Relaxed structures from a DFT study of C on N's site next to C on N's site in BN (P63/mmc); at the measured lattice

They can include metastable forms, forms that only their symmetry keeps from distorting, and reference structures, such as a clean host or a free molecule. Many lattices were held, and may come from another functional. Learned potentials proposed many of the starting structures, and made any amorphous part.

A supercell with the defect (84 B, 2 C and 82 N atoms, charge -1, net moment 1 μB), relaxed in HSE06:
168
Lattice="-8.764 6.5056 -6.661 -8.764 6.5056 6.661 8.764 6.5056 -6.661" pbc="T T T"
N 0.077 11.627 -11.658
B -1.196 12.331 -11.658
N -1.219 13.785 -11.658
B -6.255 9.389 -8.324
B -3.751 9.39 -8.327
B -1.251 9.39 -8.341
B 1.253 9.389 -8.337
B 3.759 9.388 -8.328
N -5.005 10.111 -8.322
N -2.502 10.111 -8.31
N 0.003 10.111 -8.332
N 2.507 10.111 -8.331
B -5.004 11.557 -8.327
B -2.501 11.555 -8.34
B 0.002 11.556 -8.339
N -6.257 12.28 -8.322
N -3.753 12.28 -8.324
N -1.248 12.279 -8.332
B -6.258 13.726 -8.323
B -3.753 13.723 -8.332
B -1.249 13.723 -8.338
N -5.005 14.448 -8.325
N -2.501 14.447 -8.333
B -5.005 15.893 -8.326
N -6.257 16.617 -8.322
N -6.216 5.092 -4.999
N -3.732 5.085 -4.999
N -1.246 5.084 -4.997
N 1.239 5.083 -4.995
N 3.722 5.09 -4.994
C 6.257 5.096 -4.996
B -7.464 5.827 -4.998
B -4.979 5.812 -4.999
B -2.49 5.81 -4.998
B 0 5.808 -4.996
B 2.489 5.807 -4.995
B 4.97 5.836 -4.996
N -7.476 7.275 -4.998
N -4.982 7.259 -4.999
N -2.49 7.255 -4.998
N 0.002 7.254 -4.996
N 2.495 7.258 -4.995
N 4.989 7.287 -4.996
B -8.737 7.991 -4.997
B -6.232 7.986 -4.998
B -3.738 7.98 -4.998
B -1.244 7.978 -4.997
B 1.252 7.978 -4.995
B 3.747 7.991 -4.995
B 6.268 7.973 -4.996
N -8.741 9.433 -4.997
N -6.234 9.428 -4.998
N -3.739 9.425 -4.999
N -1.244 9.423 -4.998
N 1.251 9.423 -4.996
N 3.748 9.432 -4.994
B -10.004 10.14 -4.996
B -7.488 10.145 -4.997
B -4.988 10.149 -4.998
B -2.492 10.147 -4.998
B 0.004 10.145 -4.997
B 2.5 10.147 -4.995
N -10.005 11.578 -4.995
N -7.485 11.581 -4.997
N -4.989 11.593 -4.998
N -2.493 11.59 -4.998
N 0.002 11.589 -4.997
B -8.742 12.293 -4.996
B -6.242 12.314 -4.998
B -3.741 12.314 -4.998
B -1.245 12.312 -4.998
N -8.733 13.72 -4.996
N -6.24 13.758 -4.998
N -3.741 13.758 -4.999
N -1.246 13.756 -4.998
B -10.002 14.427 -4.995
B -7.499 14.482 -4.997
B -4.991 14.482 -4.998
B -2.493 14.48 -4.998
C -10.001 15.91 -4.995
N -7.463 15.933 -4.997
N -4.977 15.927 -4.998
B -8.713 16.679 -4.996
B -6.225 16.653 -4.998
B -2.501 2.881 -1.659
B 0.004 2.882 -1.659
N -3.753 3.605 -1.664
N -1.249 3.605 -1.66
N 1.255 3.605 -1.661
B -6.257 5.051 -1.671
B -3.752 5.051 -1.663
B -1.249 5.051 -1.659
B 1.255 5.052 -1.661
N -7.508 5.774 -1.671
N -5.004 5.774 -1.666
N -2.501 5.773 -1.662
N 0.003 5.774 -1.66
B -7.508 7.219 -1.672
B -5.003 7.221 -1.665
B -2.5 7.221 -1.66
B 0.002 7.221 -1.657
N -8.76 7.942 -1.673
N -6.256 7.943 -1.668
N -3.752 7.942 -1.667
N -1.249 7.942 -1.665
N 1.255 7.943 -1.659
B -11.265 9.387 -1.673
B -8.76 9.387 -1.673
B -6.255 9.389 -1.668
B -3.751 9.39 -1.665
B -1.251 9.39 -1.651
B 1.253 9.389 -1.656
N -12.517 10.11 -1.668
N -10.013 10.11 -1.672
N -7.509 10.111 -1.67
N -5.005 10.111 -1.67
N -2.502 10.111 -1.682
N 0.003 10.111 -1.66
B -15.021 11.557 -1.661
B -12.516 11.557 -1.668
B -10.013 11.557 -1.673
B -7.509 11.557 -1.671
B -5.004 11.557 -1.665
B -2.501 11.555 -1.653
B 0.002 11.556 -1.653
N -13.768 12.279 -1.665
N -11.265 12.279 -1.669
N -8.761 12.279 -1.671
N -6.257 12.28 -1.67
N -3.753 12.28 -1.669
N -1.248 12.279 -1.661
B -13.767 13.726 -1.665
B -11.264 13.727 -1.671
B -8.762 13.727 -1.674
B -6.258 13.726 -1.67
B -3.753 13.723 -1.661
B -1.249 13.723 -1.655
N -15.02 14.448 -1.662
N -12.516 14.448 -1.663
N -10.013 14.448 -1.666
N -7.509 14.448 -1.673
N -5.005 14.448 -1.667
N -2.501 14.447 -1.66
N -2.497 2.916 1.666
B -3.754 3.632 1.667
N -6.266 5.082 1.666
N -3.76 5.07 1.667
B -7.513 5.806 1.666
B -5.011 5.798 1.667
B -2.504 5.788 1.667
N -7.516 7.248 1.666
N -5.02 7.235 1.668
N -2.51 7.214 1.667
B -8.761 7.973 1.665
B -6.262 7.97 1.667
B -3.763 7.961 1.668
N -11.254 9.419 1.663
N -8.766 9.418 1.665
N -6.278 9.414 1.667
N -3.803 9.389 1.669
B -12.499 10.145 1.663
B -10.009 10.144 1.664
B -7.516 10.141 1.666
B -5.019 10.137 1.668
B -2.531 10.123 1.668
N -7.508 5.774 5.001
B -7.508 7.219 5.002
N -8.76 7.942 5.002
